At the r2SCAN+rVV10 level, OH/O-terminated TiN(111), O filling the next N layer, one in three O bearing H (coverage 1.08 per nm², reacted: split into O (on Ti) and OH2 (with OH from the surface, unbound), 1 O-H bond opened) (remark: not checked against measurements; an idealized termination; other products may be lower) shows a reaction energy for chemisorption from the gas, with reaction at the surface (negative = exothermic) of -3.80 eV.

At the vdW-DF2 level, TMGa adsorbed on the clean Ru(0001) surface (coverage 0.99 per nm², reacted: split into GaCH3 (on Ru) and 2 × CH3 (on Ru), 2 Ga-C bonds opened) (remark: the same calculation in r2SCAN+rVV10 missed its lab check; other products may be lower) shows a reaction energy for chemisorption from the gas, with reaction at the surface (negative = exothermic) of -1.69 eV.

At the r2SCAN+rVV10 level, Al(NMe2)3 adsorbed on Si0.5Ge0.5(100)-(2×1), with one H on each dimer atom (coverage 0.82 per nm², reacted: 1 of its N on 1 Si, its Al on 1 Ge, inserted into a surface bond, and in the surface 1 Ge-Si bond opened) (remark: not checked against measurements; one random arrangement of the alloy; counts from the monomer, though the vapour can be largely dimers; other products may be lower) shows a reaction energy for chemisorption from the gas, with reaction at the surface (negative = exothermic) of -0.98 eV.

According to r2SCAN+rVV10, SiCl4 on hydroxyl-covered monoclinic ZrO2 (-111) with μ1-OH, bridging OH and H2O densities of 2.3, 2.3 and 2.3 nm⁻², respectively (coverage 0.75 per nm², reacted: split into SiCl3 (on O) and Cl (on Zr), 1 Si-Cl bond opened) (remark: not checked against measurements; other products may be lower) has a reaction energy for chemisorption from the gas, with reaction at the surface (negative = exothermic) of -2.37 eV.

At the rev-vdW-DF2 level, thiophene adsorbed on bare Co(0001) (coverage 1.19 per nm², reacted: its S on 2 Co, 1 of its C on 3 Co, 3 of its C on 1 Co, rearranged, and in the adsorbate 1 S-C bond opened) (remark: the same calculation in r2SCAN+rVV10 missed its lab check; other products may be lower) shows a reaction energy for chemisorption from the gas, with reaction at the surface (negative = exothermic) of -2.58 eV.

At the r2SCAN+rVV10 level, MeCHO adsorbed on Si(100)-(2×1), with one H on each dimer atom (coverage 0.85 per nm², reacted: C2H5O (with H from the surface, on Si)) (remark: not checked against measurements; other products may be lower) shows a reaction energy for chemisorption from the gas, with reaction at the surface (negative = exothermic) of -1.84 eV.

According to HSE06-D3//r2SCAN+rVV10, tBuCOOH adsorbed on amorphous SiO2 with 2.1 OSiMe3 and 2.1 OH per nm² (coverage 0.69 per nm², reacted: C6H13O2 (with CH3 from the surface, on Si)) (remark: not checked against measurements; one small patch, and a learned potential made the glass; the surface is metastable, as it has a lower form; other products may be lower) has a reaction energy for chemisorption from the gas, with reaction at the surface (negative = exothermic) of -1.20 eV.

At the vdW-DF2 level, HfCl4 adsorbed on the clean RuAl(110) surface (coverage 1.00 per nm², reacted: split into HfCl3 (on Al and Ru) and Cl (on Al and Ru), 1 Hf-Cl bond opened) (remark: the same calculation in r2SCAN+rVV10 missed its lab check; other products may be lower) shows a reaction energy for chemisorption from the gas, with reaction at the surface (negative = exothermic) of -1.27 eV.

At the RPBE-D3//r2SCAN+rVV10 level, EtOH adsorbed on bare β-Si3N4(0001) (coverage 0.67 per nm², reacted: split into C2H5O (on Si) and H (on N), 1 O-H bond opened) (remark: not checked against measurements; the surface is metastable, as it has a lower form; other products may be lower) shows a reaction energy for chemisorption from the gas, with reaction at the surface (negative = exothermic) of -3.52 eV.

At the RPBE-D3//r2SCAN+rVV10 level, hydroxylated α-Al2O3(0001) with 5.1 terminal OH and 5.1 bridging OH per nm², with SiCl4 adsorbed (coverage 0.73 per nm², reacted: split into SiOHCl3 (with OH from the surface, unbound) and Cl (on Al), 1 Si-Cl bond opened) (remark: not checked against measurements; other products may be lower) shows a reaction energy for chemisorption from the gas, with reaction at the surface (negative = exothermic) of -1.24 eV.

At the vdW-DF2 level, adsorbed Co2(CO)8 on clean CoSi2(111) with a Si–Co–Si triple layer as the outermost layer (coverage 0.91 per nm², reacted: split into 2 × CoC4O4 (on Co and Si), 1 Co-Co bond opened) (remark: not checked against measurements; other products may be lower) shows a reaction energy for chemisorption from the gas, with reaction at the surface (negative = exothermic) of -0.93 eV.

According to HSE06-D3//r2SCAN+rVV10, adsorption structure of SiCl4 on bare, non-hydroxylated m-HfO2(-111) (coverage 0.76 per nm², reacted: split into SiCl3 (on Hf and O) and Cl (on Hf), 1 Si-Cl bond opened) (remark: not checked against measurements; other products may be lower) has a reaction energy for chemisorption from the gas, with reaction at the surface (negative = exothermic) of -3.13 eV.

At the rev-vdW-DF2//r2SCAN+rVV10 level, SiMe2(NMe2)2 adsorbed on hydroxylated anatase TiO2(001), with 4.7 terminal OH per nm² (coverage 0.78 per nm², reacted: SiC6H19N2 (with H from the surface, unbound)) (remark: not checked against measurements; the real surface's reconstruction is left out; other products may be lower) shows a reaction energy for chemisorption from the gas, with reaction at the surface (negative = exothermic) of -1.32 eV.

According to rev-vdW-DF2, TiCl4 adsorbate on the unpassivated Ta-terminated θ-TaN(0001) surface (coverage 1.12 per nm², reacted: split into TiCl2 (on Ta) and 2 × Cl (on Ta), 2 Ti-Cl bonds opened) (remark: the same calculation in r2SCAN+rVV10 missed its lab check; the surface is metastable, as it has a lower form; other products may be lower) has a reaction energy for chemisorption from the gas, with reaction at the surface (negative = exothermic) of -4.93 eV.

At the rev-vdW-DF2 level, Ru(EtCp)2 adsorbed on bare Ir(111) (coverage 0.98 per nm², reacted: split into RuC14H17 (on Ir) and H (on Ir), 4 Ru-C, 1 C-C and 1 C-H bonds opened) (remark: the same calculation in r2SCAN+rVV10 missed its lab check; other products may be lower) shows a reaction energy for chemisorption from the gas, with reaction at the surface (negative = exothermic) of -3.35 eV.

At the r2SCAN+rVV10 level, methyl alcohol adsorbed on an uncovered molybdenum (110) surface (coverage 0.89 per nm², reacted: split into CH3O (on Mo) and H (on Mo), 1 O-H bond opened) (remark: this method missed its lab check; other products may be lower) shows a reaction energy for chemisorption from the gas, with reaction at the surface (negative = exothermic) of -2.66 eV.

At the rev-vdW-DF2//r2SCAN+rVV10 level, MoO2Cl2 adsorbed on amorphous InGaZnO4 with 6.9 OH per nm² (coverage 0.86 per nm², reacted: split into MoO2Cl (on O) and Cl (on Ga), 1 Mo-Cl bond opened) (remark: not checked against measurements; one small patch, and a learned potential made the glass; the surface is metastable, as it has a lower form; other products may be lower) shows a reaction energy for chemisorption from the gas, with reaction at the surface (negative = exothermic) of -1.93 eV.

At the HSE06-D3//r2SCAN+rVV10 level, HCl adsorbed on GaN(0001), with H on three in four of the top Ga atoms (coverage 0.95 per nm², reacted: split into Cl (on Ga) and H2 (with H from the surface, unbound), 1 Cl-H bond opened) (remark: not checked against measurements; the slab has an unscreened polarization field; other products may be lower) shows a reaction energy for chemisorption from the gas, with reaction at the surface (negative = exothermic) of -1.46 eV.

At the HSE06-D3//r2SCAN+rVV10 level, SiH3(NMe2) adsorbed on Ge(100)-(2×1), with one OH and one H on each dimer, and every OH on the same side of the row (coverage 0.78 per nm², reacted: SiC2H10NO (with OH from the surface, on Ge)) (remark: not checked against measurements; other products may be lower) shows a reaction energy for chemisorption from the gas, with reaction at the surface (negative = exothermic) of -0.95 eV.

At the rev-vdW-DF2 level, Se(SiMe3)2 adsorbed on bare Cu(111) (coverage 0.67 per nm², reacted: split into SeSiC3H9 (on Cu) and SiC3H9 (on Cu), 1 Se-Si bond opened) (remark: the same calculation in r2SCAN+rVV10 missed its lab check; other products may be lower) shows a reaction energy for chemisorption from the gas, with reaction at the surface (negative = exothermic) of -1.49 eV.

At the RPBE level, SiH3 on the bare (010) surface of orthorhombic NiSi (Pnma, b the shortest lattice parameter) (coverage 0.89 per nm², reacted: split into SiH2 (on Ni and Si) and H (on Si), 1 Si-H bond opened) (remark: not checked against measurements; the thin slab distorts; the surface is metastable, as it has a lower form; other products may be lower) shows a reaction energy for chemisorption from the gas, with reaction at the surface (negative = exothermic) of -2.56 eV.

At the optB88-vdW level, H2O2 adsorbate on a clean TiSi2(001) substrate (C54 phase) (coverage 0.64 per nm², reacted: split into OH (on Ti) and OH (on Si and Ti), 1 O-O bond opened) (remark: not checked against measurements; the thin slab distorts; the surface is metastable, as it has a lower form; other products may be lower) shows a reaction energy for chemisorption from the gas, with reaction at the surface (negative = exothermic) of -6.53 eV.

At the ωB97M-V//r2SCAN+rVV10 level, SiCl4* on hexagonal La2O3(0001) hydroxylated to 10.0 OH per nm² (coverage 0.83 per nm², reacted: split into SiCl3 (on O) and Cl (on La), 1 Si-Cl bond opened) (remark: not checked against measurements; one of several forms of this termination; the surface is metastable, as it has a lower form; other products may be lower) shows a reaction energy for chemisorption from the gas, with reaction at the surface (negative = exothermic) of -3.27 eV.

According to rev-vdW-DF2, SiH3(NMe2) adsorbed on W(110), with half a layer of O in threefold hollows (2×1) (coverage 0.88 per nm², reacted: split into SiC2H8N (on O) and H (on W), 1 Si-H bond opened) (remark: not checked against measurements; other products may be lower) has a reaction energy for chemisorption from the gas, with reaction at the surface (negative = exothermic) of -1.64 eV.

At the HSE06-D3//r2SCAN+rVV10 level, CF2 on hydroxylated rutile SnO2(110) (4.7 terminal OH, 4.7 bridging OH per nm²) (coverage 0.78 per nm², reacted: CHOF2 (with OH from the surface, on Sn)) (remark: not checked against measurements; depends on the slab's thickness; other products may be lower) shows a reaction energy for chemisorption from the gas, with reaction at the surface (negative = exothermic) of -2.13 eV.